First-principles data

trigonal ordered CuIn₀.₅Al₀.₅Se₂ (P3̄m1, #164) | SevenNet-l3i5 (machine-learned potential) | formation energy: -0.35 eV per atom
tetragonal K₃HI₂ (P4/mmm, #123) | r2SCAN+D3(BJ) (remark: doubtful: it includes the strain energy of another functional's geometry) | formation energy: -1.25 eV per atom
tetragonal HfZnAu₂S₄ (I4̄2m, #121) | r2SCAN meta-GGA | formation energy: -0.71 eV per atom
Cd4SeTe3 (P3m1) | SCAN | formation energy: -0.52 eV per atom
WSeTe (P-6m2) | r2SCAN meta-GGA (remark: doubtful: it includes the strain energy of another functional's geometry) | formation energy: -0.28 eV per atom
hexagonal Al₃Cu₃Ni₂ (P6̄m2, #187) | GGA-PBE | formation energy: -0.27 eV per atom
orthorhombic SnPb₂S₄ (Ama2, #40) | AM05 | formation energy: -0.40 eV per atom
hexagonal ordered CoSe₀.₅S₀.₅ (P6̄m2, #187) | GGA-PBEsol | formation energy: -0.30 eV per atom
rhombohedral BiScO₃ (bismuth scandate) (R3c, #161) | GGA-PBEsol (remark: doubtful: it includes the strain energy of another functional's geometry) | formation energy: -2.41 eV per atom
orthorhombic CdPbSSe (Pmm2, #25) | DFT-LDA | formation energy: -0.38 eV per atom
hexagonal CO₂ (carbon dioxide) (P6₄22, #181) | r2SCAN meta-GGA | formation energy: -0.67 eV per atom
hexagonal MnNi (P6̄m2, #187) | GGA-PBEsol (remark: doubtful) | formation energy: 0.04 eV per atom
trigonal Al₃Zn₉V₂ (P3̄m1, #164) | GGA-PBE | formation energy: -0.07 eV per atom
tetragonal Al₂NAs (P4̄m2, #115) | PET-OMAD-S (machine-learned potential) | formation energy: -0.61 eV per atom
tetragonal SnZr₂Pb₃O₉ (P4mm, #99) | GGA-PBE (remark: doubtful: it includes the strain energy of another functional's geometry) | formation energy: -2.02 eV per atom
thortveitite-type cadmium pyroarsenate | revPBE+D3(BJ) | formation energy: -0.98 eV per atom